First-principles data

When interstitial N in HfZrO4 (P21) (an ordered alloy) is calculated with HSE06 (remark: a lower state may be missing; this method missed its lab check on levels), the zero-phonon line for hole capture in charge state -1 is 2.89 eV, the E_rel (h⁺ capture at q = -1) is 1.27 eV, the PL peak position for radiative hole capture by the -1 charge state is 1.62 eV and the FWHM at room temperature of the luminescence from hole capture by a centre of charge -1 is 0.78 eV.
We ran HSE06 on a Sr-for-Si substitution (SrSi) in 4H-SiC (substitutional site 2a, coordination number 4 with C ligands, mean bond length at the site 1.88 Å) and found that its zero-phonon line for hole capture in charge state -2 is 1.78 eV, its E_rel (h⁺ capture at q = -2) is 0.43 eV, its mean phonon energy ħω for hole capture at q = -2 is 65 meV, its lower bound on the electron–phonon coupling strength (Huang–Rhys S) for hole capture at defect charge -2 is 6.7, its classical hole capture barrier (q = -2) is 1.04 eV and its PL peak position for radiative hole capture by the -2 charge state is 1.34 eV.